DFT results

According to HSE06, Ta in an interstitial position in 4H-SiC (minimum-energy configuration at every charge state) (remark: not checked against measurements) has a change in formation energy at a hydrostatic volume change of -1.5% (charge +3, Fermi level at the valence band top) of 396 meV, a change in formation energy at a hydrostatic volume change of +1.5% (charge +3, Fermi level at the valence band top) of -382 meV, a change in formation energy at -2% biaxial strain in the (001) plane (charge +3, Fermi level at the valence band top) of 1018 meV, a change in formation energy at +2% biaxial strain in the (001) plane (charge +3, Fermi level at the valence band top) of -501 meV, a change in formation energy at -1% strain under uniaxial stress along [100] in the most favourable orientation (charge +3, Fermi level at the valence band top) of 348 meV and a change in formation energy at +1% strain under uniaxial stress along [100] in the most favourable orientation (charge +3, Fermi level at the valence band top) of -68 meV.

At the HSE06 level, a Pd substitutional in c-Si (minimum-energy configuration at every charge state) shows a change in formation energy at a hydrostatic volume change of -1.5% (charge +1, Fermi level at the valence band top) of -11 meV, a change in formation energy at a hydrostatic volume change of +1.5% (charge +1, Fermi level at the valence band top) of 9 meV, a change in formation energy at -2% biaxial strain in the (001) plane in the most favourable orientation (charge +1, Fermi level at the valence band top) of -107 meV, a change in formation energy at +2% biaxial strain in the (001) plane in the most favourable orientation (charge +1, Fermi level at the valence band top) of 79 meV, a change in formation energy at -1% strain under uniaxial stress along [110] in the most favourable orientation (charge +1, Fermi level at the valence band top) of 35 meV and a change in formation energy at +1% strain under uniaxial stress along [110] in the most favourable orientation (charge +1, Fermi level at the valence band top) of -28 meV.

At the HSE06 level, P on Al's site in wurtzite AlN (P63mc) (in its lowest form at each charge) (remark: not checked against measurements) shows a change in formation energy at a hydrostatic volume change of -1.5% (charge 0) of 69 meV, a change in formation energy at a hydrostatic volume change of +1.5% (charge 0) of -72 meV, a change in formation energy at -2% biaxial strain in the (001) plane (charge 0) of -210 meV, a change in formation energy at +2% biaxial strain in the (001) plane (charge 0) of 178 meV, a change in formation energy at -1% strain under uniaxial stress along [100] in the most favourable orientation (charge 0) of -36 meV and a change in formation energy at +1% strain under uniaxial stress along [100] in the most favourable orientation (charge 0) of 31 meV.

At the HSE06 level, interstitial O in wurtzite GaN (P63mc) (in its lowest form at each charge) (remark: the same atoms are lower as another defect; not checked against measurements) shows a change in formation energy at a hydrostatic volume change of -1.5% (charge +1, Fermi level at the valence band top) of 232 meV, a change in formation energy at a hydrostatic volume change of +1.5% (charge +1, Fermi level at the valence band top) of -224 meV, a change in formation energy at -2% biaxial strain in the (001) plane (charge +1, Fermi level at the valence band top) of 553 meV, a change in formation energy at +2% biaxial strain in the (001) plane (charge +1, Fermi level at the valence band top) of -403 meV, a change in formation energy at -1% strain under uniaxial stress along [100] in the most favourable orientation (charge +1, Fermi level at the valence band top) of 82 meV and a change in formation energy at +1% strain under uniaxial stress along [100] in the most favourable orientation (charge +1, Fermi level at the valence band top) of -83 meV.

At the HSE06 level, interstitial Ru in monoclinic HfO2 (P21/c) (in its lowest form at each charge) (remark: the spin is unsure; the supercell may bias an open shell's anisotropy; not checked against measurements) shows a change in formation energy at a hydrostatic volume change of -1.5% (charge +2, Fermi level at the valence band top) of 174 meV, a change in formation energy at a hydrostatic volume change of +1.5% (charge +2, Fermi level at the valence band top) of -200 meV, a change in formation energy at -2% biaxial strain in the (001) plane (charge +2, Fermi level at the valence band top) of 306 meV, a change in formation energy at +2% biaxial strain in the (001) plane (charge +2, Fermi level at the valence band top) of -347 meV, a change in formation energy at -1% strain under uniaxial stress along [100] (charge +2, Fermi level at the valence band top) of 33 meV and a change in formation energy at +1% strain under uniaxial stress along [100] (charge +2, Fermi level at the valence band top) of -39 meV.